Calculated properties

- amorphous In-Zn oxide (In:Zn = 1:3), O atom (bonded to 4 Zn; 3.47 Å from the defect) at an O vacancy (charge +2; the missing O was bonded to 4 Zn; nearest metals Zn at 1.8 Å, Zn at 1.9 Å, Zn at 2.0 Å, Zn at 2.1 Å and Zn at 3.0 Å): r2SCAN (remark: such values missed their lab check; a learned potential made the glass) ¹⁷O quadrupole coupling constant (C_Q) 2.75 MHz, quadrupolar asymmetry parameter η_Q 0.31
- amorphous Ga-Zn-O with Ga:Zn = 1:1, O atom (bonded to 2 Ga and 2 Zn at 1.86 to 2.10 Å), defect-free quenched configuration #7: HSE06 on r2SCAN geometries (remark: such values missed their lab check; a learned potential made the glass; the sign means little, as η is near 1) ¹⁷O quadrupole coupling constant (C_Q) -2.34 MHz
- AlAs (110) surface, otherwise clean, reaction C(CH3)3* → H* + CH2C(CH3)2(g) (β-hydride elimination; the group's β H atom goes to the Al atom that bore the alkyl) at two bonded surface atoms (Al-C(CH3)3 and bare As), A = 1.36 nm² per surface cell: rev-vdW-DF2//r2SCAN+rVV10 (remark: not checked against measurements; a lower path may exist; the saddle covers only part of the step) E_act 1.09 eV, reverse activation energy from the adsorbed products 0.34 eV
- amorphous In-Zn-O with In:Zn = 1:1, O atom (bonded to 3 In and 1 Zn; 2.80 Å from the defect) at interstitial H (charge -1; as a hydroxyl; nearest metals Zn at 2.5 Å, Zn at 2.6 Å, Zn at 2.7 Å, In at 2.9 Å and Zn at 3.2 Å): LAK on r2SCAN geometries (remark: such values missed their lab check; a learned potential made the glass; it may ionize in a larger cell; metals trap two of the electrons, and in HSE06 such forms are almost never as stable as charge +1) ¹⁷O quadrupole coupling constant (C_Q) 2.60 MHz
- zinc-blende InP in F-43m, Ti on In's site, charge +1, atom: In with 4 P at 2.55 to 2.61 Å, 4.2 Å from the defect: HSE06 ΔSCF on r2SCAN geometries (remark: such values missed their lab check, which had only other elements; one k-point can split like atoms by about 0.3 eV) ΔBE(In 3d) vs. defect-free bulk 0.29 eV
- monoclinic hafnium oxide, Sc on the Hf site complexed with Y on the Hf site, charge -1, spin 1/2, about C1 symmetry, nucleus: O with 1 Sc at 2.15 Å and 2 Hf at 2.17 to 2.22 Å, with the most spin: HSE06 (remark: this charge is never the stable one) ¹⁷O HFC principal value A_ii (lowest in magnitude) 75.7 MHz, principal component of A(¹⁷O) with the second-largest magnitude 76.3 MHz, largest-magnitude principal value of the ¹⁷O hyperfine tensor -285 MHz, core spin-polarisation contribution to A_iso(¹⁷O) 102 MHz
- a-SiO2 with one OH per six Si and one extra Rh atom, averaged over the lowest-energy site in each cell: r2SCAN+rVV10 on r2SCAN geometries (remark: not checked against measurements; the glass is a bond-switching model) ε(2+/+) − E_v 1.04 eV, ε(+/0) − E_v 3.17 eV, ε(0/−) − E_v 4.55 eV
- clean Ge(001)-2x1 with its in-plane lattice constant changed by −3.0%, neutral S atom on Ge's site, A = 1.20 nm² per surface cell: r2SCAN+rVV10 (remark: includes a rearrangement of the surface; the dopant has lost some of that site's bonds) d̄(S–host), third layer, inter-row site 2.41 Å, ⟨d(S–host)⟩, layer 4, under a dimer row 2.37 Å
- OH-terminated α-cristobalite SiO2(101) bearing 4.9 single Si–OH groups per square nanometer, surface O atom (bonded to Si, and to Ru of the adsorbate; 0.3 Å below the adsorbate-free surface's top heavy atom) beside the adsorbed product of the step O-Ru(C5H5)* + H2O + H2O → O-Ru(OH)* + CpH + H2O (earlier: RuCp2 binds at O-H and loses Cp as CpH), coverage 0.61 × 10¹⁴ cm⁻²: HSE06 ΔSCF on r2SCAN+rVV10 geometries (remark: its lab check passed, but had no case like this; the product may have lower forms) O 1s core-level binding energy (CLBE, from the surface's pre-adsorption vacuum level, aligned to one measured peak) 536.37 eV, binding energy offset of the oxygen 1s photoemission peak from the substrate's own peak -1.58 eV
- alpha-alumina in R-3c, C on the O site complexed with Si on the Al site, charge +1, C1 symmetry, local vibrational mode: the only one, shared by the defect's C and Si: RPBE at r2SCAN's lattice (remark: its lab check passed, but had no case like this) harmonic frequency 945 1/cm
- fluorine incorporated in place of oxygen in a low-density amorphous InGaZnO4 network (mass density 5.53 g/cm³), on the site of a host O formerly bound to In (2.13 Å), In (2.16 Å), In (2.22 Å) and In (2.34 Å): r2SCAN (remark: a learned potential made the glass; not checked against measurements; one site in one model) Fermi level, counted upwards from the conduction band minimum, at which the ion takes two electrons and parts into a neutral O vacancy and a distant ion (charge +1) 0.48 eV
- hydrogenated amorphous carbon (a-C:H, 36 at.% H, C96H54 cell), reaction C-C + HBr → C-Br + H-C of one molecule with one C-C bond, at one 1.58 Å bond picked as typical, with the attacked C bonded to 2 H and 2 C, and the leaving C to 1 H and 3 C at angles of 101°, 106° and 113° to the bond, before the molecule comes: r2SCAN+rVV10 (remark: the glass is a bond-switching model) partial charge of the attacked carbon from Bader analysis 0.02 e, Bader charge on the leaving C atom 0.05 e
- N_O substitutional defect near the SiO2/GaN interface, polar-face model, SiO2/GaN interface #2 (N-polar, (000-1)), 1.2 Å on the amorphous SiO2 side, bonded to 2 Si: HSE06 (remark: one site in one model) spin-only total magnetic moment of the supercell, charge state 0 1 μ_B, d_min of the N atom (bond to Si, q = 0) 1.733 Å, IAO charge on the nitrogen atom (q = 0) -1.11 e, highest Hirshfeld atomic spin density, on N, q = 0 0.70 μ_B
- molybdenum at the Σ3 (111) coherent twin boundary with a [1-10] tilt axis in fcc rhodium, solute coverage of 1.33 nm⁻²: RPBE (remark: the same calculation in r2SCAN missed its lab check) impurity segregation energy at its preferred segregation site, relative to its preferred site in bulk rhodium (negative if bound) -0.05 eV
- polar Pca2₁ phase of ZrO2 with 3.12 cat.% V and N on 1.56% of anion sites, σ = 0, Zr31VO63N SQS (one configuration), monodomain, direction 1 = longest axis, direction 3 = +P defined from the fluorite structure: PBEsol (remark: not checked against measurements; functionals disagree widely) piezoelectric stress constant e33 -1.68 C m⁻²
- baddeleyite (zirconia), Ti on the Zr site complexed with a vacancy on the O sublattice, most stable geometry for each charge state: HSE06 (remark: not checked against measurements) trace of the relaxation volume tensor for q = +2, E_F at the VBM -4.6 Å^3, charge-state +2 relaxation volume, Fermi level pinned to the conduction band edge -5.8 Å^3, rate of change of the formation energy with equibiaxial tensile strain in (001), charge +2, Fermi level at the top of the valence band 135 meV/%, dE_f/dε (uniaxial stress ∥ [100], tensile ε > 0, q = +2, E_F = E_VBM) 65 meV/%
- Zn atom inserted into amorphous Si2N2O, averaged over the lowest-energy site in each cell: r2SCAN+rVV10 on r2SCAN geometries (remark: not checked against measurements; a learned potential made the glass; the guest binds to a flaw of the glass in some cells) ε(2+/0) − E_v 1.07 eV
- heavily silicon-doped AlP (F-43m, 1.5×10²¹ dopant atoms/cm³ on 6.25% of the aluminum sites), neutral dopants on a regular lattice, r2SCAN cell of the dopant-free crystal, SOC off: r2SCAN (remark: not checked against measurements) Fermi energy referenced to the CBM (RBA, dopant-free host, same electron density) 0.517 eV, Fermi-level density of states N(E_F) for the same number of electrons in rigid host bands 5.4e+21 per eV per cm³
- monoclinic BiSbTe3 in P2/m, P on the Te site, ordered-alloy host, defect on the 2n Wyckoff position with 1 Sb and 2 Bi neighbours (mean distance 3.04 Å): DD-RSH-CAM + a hydrogenic model with r2SCAN's band mass (remark: an unsure finite-size correction; spin-orbit coupling matters here, and is left out; this method missed its lab check) ε(0/−) − E_v 0.00 eV, E_c − ε(0/−) 0.47 eV
- hydroxylated bixbyite In2O3(111) substrate with 3.4 × 10¹⁴ bridging OH groups/cm², C atom (in CHO2; bonded to H and 2 O) of the adsorbed product of the step OH* + HCOOH → O2CH* + H2O, coverage 0.56 × 10¹⁴ cm⁻²: r2SCAN ΔSCF on r2SCAN+rVV10 geometries (remark: not checked against measurements; the product may have lower forms) ΔBE_i(C 1s) vs. gas-phase HCOOH, C bonded to H and 2 O -0.67 eV
- 4H-SiC in P63mc, F on C's site next to vanadium (V, which isn't a vacancy) on Si's site, 4H polytype, charge +1, spin 3/2, on the hexagonal site of C and the quasi-cubic site of Si, about C1 symmetry, nucleus: V with 3 C at 2.00 to 2.04 Å and 1 F at 2.05 Å, part of the defect and with the most spin: HSE06 (remark: this charge is never the stable one; a state with opposed spins is lower; the ground state is unsure) integrated spin magnetization in the atom's Voronoi volume 2.009 electrons, net s-electron spin within the atom's projector augmented-wave sphere 0.018 electrons, net p-electron spin within the atom's projector augmented-wave sphere 0.018 electrons, d-projected spin magnetization within the atom's PAW sphere 1.878 electrons
- Zn2SiO4 in non-crystalline form, reaction Si-O + NH3 → Si-NH2 + H-O of one molecule with one Si-O bond, at one 1.63 Å bond chosen for a low-energy saddle point, where the Si under attack has 4 O neighbours and the leaving O has 1 Si and 2 Zn, its other bonds lying at 112° and 141° to this one: transition-state theory on r2SCAN+rVV10 (remark: not checked against measurements; a learned potential made the glass; other bonds change too; may be several orders of magnitude too high; the search is unsure in glasses with a metal; rough, as the saddle's unstable mode wasn't resolved; the attacked bond doesn't fully break; includes a lasting rearrangement of the glass; no tunnelling or back reaction) log10 per-bond rate (s⁻¹, equilibrated with 1 bar of gas, 25 °C) -10.3
- Bi_6/(2×1)-O/W(110) (θ_O = 0.5 ML, O at 3-fold hollow sites), lowest total energy among the structures sampled, no cluster-surface reaction: RPBE (remark: the same calculation in r2SCAN+rVV10 missed its lab check; the flat form isn't level) E_b/n relative to isolated adatoms (positive = attractive) -0.16 eV, single-atom removal energy, referenced to an isolated adatom on the surface -0.07 eV, mean adsorption energy per atom relative to free atoms (positive = exothermic) 2.17 eV, splitting energy into 3-atom + 3-atom adsorbed clusters -0.65 eV
- amorphous In-Ga-Zn oxide (In:Ga:Zn = 2:1:1), O atom (bonded to 2 In and 1 Ga; 3.73 Å from the defect) at interstitial H (charge -1; as a hydroxyl; nearest metals Ga at 2.2 Å, Zn at 2.3 Å, In at 2.4 Å, In at 3.0 Å and In at 3.0 Å): r2SCAN (remark: not checked against measurements; a learned potential made the glass; it may ionize in a larger cell; metals trap two of the electrons, and in HSE06 such forms are almost never as stable as charge +1; without the cell's charged background, about 0.2 eV higher per unit of positive charge; with the core hole its sign may differ) initial-state ΔBE(O 1s) vs. the O mean in the defect-free film 0.11 eV, initial-state O 1s core-level binding energy shift relative to the same atom in the defect-free structure 0.17 eV
- hydroxylated MgO(111), with 13.1 bridging OH per nm², band of the Si-O stretch of O bonded to three Mg and Si (mixed with the symmetric Mg-O stretch of O bonded to three Mg and Si; one mode per cell) at the reacting site after the step O-H* + SiMe3(NMe2) → O-SiMe3* + HNMe2, 0.9 nm² cell: PBEsol (remark: not checked against measurements; the product may have lower forms) IR intensity per cell with the field normal to the surface 130 km/mol
- cubic AlSb (aluminum antimonide) in F-43m, Sb substituting for Al at the Al core of a 90° Shockley partial, Burgers vector 1/6⟨112⟩, line along ⟨110⟩, glide plane (111), core structure: glide set, with the double-period reconstruction, one defect per 17.5 Å of line: r2SCAN d_NN(Sb) at the dislocation core, q = +1 2.77 Å, Löwdin charge on Sb at the dislocation core in charge state +1 0.14 e, local magnetic moment of Sb at the dislocation core, charge state +1 (Hirshfeld partitioning) 0.18 μ_B, distance r from the core center, most stable site, charge state +1 3.0 Å, excess Voronoi volume of its most stable site in the clean dislocation core, for charge state +1 0.2 %
- A-lanthanum oxide, Al on the La site complexed with a vacancy on the O sublattice, charge -2, spin 1, on the O site with 4 La at a mean 2.39 Å, about C1 symmetry, nucleus: Al with 3 O at 1.83 to 1.86 Å, part of the defect, 3.91 Å from the atom with the most spin: PBEsol on HSE06 geometries (remark: the ground state is unsure; probably depends on the cell's size; the isotropic part lacks core polarization) ²⁷Al isotropic hyperfine coupling constant -4.91 MHz, b(²⁷Al) = (A_∥ − A_iso)/2 -0.19 MHz
- F⁺ + WF5(thf) + 2 e⁻ channel of gas-phase electron-impact ionization of WF6(thf), thf: tetrahydrofuran: B2GP-PLYP-D3(BJ)//ωB97X-D3(BJ) (remark: not checked against measurements) 0 K thermochemical threshold energy 21.10 eV
- rupture of the silicon–silicon bond in a SiHF2-SiH3 cluster representing silicon by HF together with H3O⁺ in aqueous medium, 3 extra explicit H2O, [preassociated etchant] = 1 M, associative mechanism: r2SCAN-D4/SMD//B3LYP-D4 (remark: this method missed its lab check; the change with temperature is unreliable) decadic logarithm of the Eyring–Polanyi rate per bond in s⁻¹ at 80 °C with the pre-formed etchant complex at 1 mol dm⁻³ -4.5
- anatase-phase TiO2 (space group I41/amd) with 3.12% of the Ti atoms replaced by Ta (9.1×10²⁰ cm⁻³), neutral dopants on a regular lattice, r2SCAN cell of the dopant-free crystal, SOC off: TASK on r2SCAN geometries (remark: the same calculation in HSE06 missed its lab check) calculated bandgap shift upon doping, measured between the host-like band edges 0.085 eV
- Ag-for-Zr substitution in amorphous Ru50Zr50, mean of the per-site values: RPBE on r2SCAN geometries (remark: not checked against measurements; a learned potential made the glass; some hops end in hardly any well; only 1 site gave a value; sites were chosen for an easy hop of the host's atom) E_m into a neighbouring V_Zr 0.29 eV
- amorphous Ga-Zn oxide (Ga:Zn = 1:5), O atom (neighbours Zn at 1.93 Å (which has 4 O), Zn at 1.96 Å (3 O), Zn at 2.03 Å (4 O), Zn at 2.05 Å (4 O); 3.23 Å from the defect) at an O vacancy holding one H (charge 0; as H on metal; the missing O was bonded to 4 Zn; nearest metals Zn at 1.9 Å, Zn at 1.9 Å, Zn at 2.2 Å, Zn at 2.7 Å and Zn at 2.9 Å): LAK on r2SCAN geometries (remark: a learned potential made the glass; it may ionize in a larger cell; this form is never the stable one in HSE06) s-channel spin population in the atom's projector augmented-wave sphere 0.005 electrons, α minus β p-electron population in the atom's PAW sphere 0.043 electrons